We ran r²SCAN on NiSi2Ta2(112) in C2/m (non-spin-polarized) and found that its work function is 4.77 eV.